Calculated properties

ordered CsI<sub>0.6</sub>Br<sub>0.4</sub> in No. 12 by HSE06 → theoretical least direct gap 4.96 eV, theoretical band gap with spin-orbit coupling 4.63 eV, theoretical least direct gap with spin-orbit coupling 4.63 eV
RaCN<sub>2</sub> in No. 166 by r²SCAN → energy above hull 13 meV/atom, cohesive energy 5.51 eV/atom, density 4.99 g/cm³, formation energy with spin-orbit coupling -0.844 eV/atom
Pt<sub>2</sub>CuZn<sub>5</sub> in No. 139 by r²SCAN (remark: elastically unstable) → elastic constant (C11) 218 GPa, elastic constant (C12) 58.6 GPa, elastic constant (C13) 139 GPa, elastic constant (C33) 198 GPa, elastic constant (C44) 72.8 GPa, elastic constant (C66) -26.3 GPa
BaAuGa<sub>2</sub>Ge in No. 99 by r²SCAN → interband ε2 (3 eV) 13, interband ε2 (5 eV) 6.1